{"compound": "MoNCl", "space_group": "P2_1/m", "method": "r2SCAN meta-GGA", "theoretical density [g cm⁻³]": 4.84, "cohesive energy E_c [eV/atom]": 4.65, "density of states at the Fermi level [per eV per atom]": 0.18}
{"compound": "Y2CF2", "space_group": "P63mc", "method": "r2SCAN meta-GGA", "G [GPa]": 59, "elastic modulus (E) [GPa]": 145}
{"compound": "Sc4In4N", "space_group": "P4/mmm", "method": "r2SCAN meta-GGA", "volume [Å³ per atom]": 20}
{"compound": "Cd2TeI2", "space_group": "R-3m", "method": "r2SCAN meta-GGA", "r2SCAN high-frequency relative permittivity": 7.61}
{"compound": "2H-tin(IV) sulfide", "method": "G0W0 from r2SCAN (with r2SCAN's spin-orbit coupling added)", "computed E_g^dir (G0W0+SOC) [eV]": 2.85, "computed G0W0+SOC direct–fundamental gap difference [eV]": 0.55}
{"compound": "Mg6ZnBe5Si6O24", "space_group": "P1", "method": "r2SCAN meta-GGA", "theoretical density [g cm⁻³]": 2.97, "decomposition energy (negative if stable) [meV/atom]": 39, "cohesive energy E_c [eV/atom]": 5.95}
{"compound": "Nb3Mo4", "space_group": "R-3m", "system": "(10-17) face", "method": "r2SCAN meta-GGA", "γ_surf [J/m^2]": 2.8}
{"compound": "RuN3Cl2", "space_group": "C2/m", "system": "(001) face", "method": "r2SCAN+rVV10", "γ_surf [J/m^2]": 0.1}
{"compound": "La2RuIrO7", "space_group": "Imma", "system": "(011) face", "method": "r2SCAN meta-GGA", "γ_surf [J/m^2]": 1.0}
{"compound": "Zr5IrSb3", "space_group": "P6_3/mcm", "method": "r2SCAN meta-GGA", "volume [Å³ per atom]": 21}
{"compound": "Cu2CdGeSeS3", "space_group": "Cm", "system": "(001) face", "method": "r2SCAN meta-GGA", "γ_surf [J/m^2]": 0.4}
{"compound": "LaBi3Sn3Se3S9", "space_group": "R3c", "method": "r2SCAN meta-GGA", "K_0 [GPa]": 31}
{"compound": "KCdWTe2Cl3", "space_group": "P3", "method": "HSE06 hybrid DFT", "computed bandgap energy [eV]": 1.5}
{"compound": "GaAlF6", "space_group": "C2/m", "method": "r2SCAN meta-GGA", "lattice thermal conductivity along the a axis at 300 K from the Boltzmann transport equation with r2SCAN [W/mK]": 5.31, "phonon thermal conductivity along b at 300 K from r²SCAN Boltzmann transport calculations [W/mK]": 6.28, "phonon thermal conductivity along the c axis at 300 K from r2SCAN Boltzmann transport calculations [W/mK]": 7.22, "phonon MFP at 50% of cumulative κ_L at 300 K from the Boltzmann transport equation with r2SCAN [nm]": 22.4, "directionally averaged lattice thermal conductivity κ_l at 300 K for a monoisotopic composition (Peierls–Boltzmann equation, r2SCAN) [W/mK]": 6.28, "proportion of heat-carrying phonon scattering due to four-phonon interactions in an r2SCAN BTE calculation at 300 K [%]": 7.5}
{"compound": "FePdPtScO6", "space_group": "Cccm", "method": "r2SCAN+U", "total magnetic moment per atom [μB per atom]": 0.0}
{"compound": "Cd2AsI", "space_group": "P-4m2", "method": "r2SCAN+rVV10", "computed E_P at the smallest direct gap [eV]": 10.36}